Crystal & Functional & d$_{min}$(N–Ti), adsorbate N to surface Ti [Å] & d_N–N of the adsorbed species [Å] \\
\hline
N$_2$ adsorbed on the N/Ti-terminated TiN(100) surface & rev-vdW-DF2 & 2.17 & 1.11 \\